DFT results

Formula & Symmetry & Functional & Volume [Å³ per atom] \\
\hline
CdCePd & P$\bar{6}$2m & SevenNet-0 (machine-learned potential) & 23 \\